Calculated properties

* Zr2S2SeTe [P3m1], neutral Se-on-Te antisite, 24-atom cell: PBE+D3(BJ) average outward displacement of the defect's nearest neighbors -0.076 Å, largest host-atom relaxation distance 0.240 Å
* (001) MnP-type nickel monosilicide surface [Pnma], 5.5 Å slab: DFT (PBE) work function Φ 4.26 eV; vs observed: NiSi (Pnma): work function 4.82 eV
* Sc12Ga4CN15 [R3m]: SCAN computed widest gap in the density of states around E<sub>F</sub> 0.253 eV, computed electronic gap between occupied and empty levels 0.031 eV
* GST [Cm], neutral missing Sb atom (site 2 of 2), supercell of 36 atoms: DFT (PBE) average outward displacement of the defect's nearest neighbors -0.072 Å, largest host-atom relaxation distance 0.710 Å
* HfTiO4 [P21212], (010) surface, 10.1 Å film: MACE-MPA-0 (machine-learned potential) surface energy per unit area 1.01 J/m2
* CdInGaS<sub>4</sub> [Ama2]: PBE0 computed bandgap 2.99 eV; vs observed: CdInGaS4 (phase not stated): band gap 2.58 eV (single crystal, 20 K, indirect, optical absorption edge)
* Mo2S3Se [C2/m], sheet, 2 layers: optB88-vdW electron affinity (EA) 4.19 eV
* Mg2Zn3O5 [Cm], neutral Zn vacancy (site 2 of 3), 30-atom cell: DFT-LDA computed widest gap in the density of states around E<sub>F</sub> 1.903 eV, computed electronic gap between occupied and empty levels 0.000 eV; vs observed: Zn0.6Mg0.4O (alloy, wurtzite, P63mc): optical gap 4.35 eV (film, 298 K, direct-gap plot, excitonic edge, barrier layer, optical transmittance)